Calculated properties

With PET-MAD-S 1.6 (machine-learned potential), we obtain for LaY3Po4 (Pm-3m, #221) (remark: doubtful: the cell and its end members may not have kept one structure) a mixing enthalpy with respect to Fm-3m LaPo and Fm-3m YPo of 8.646 meV/atom.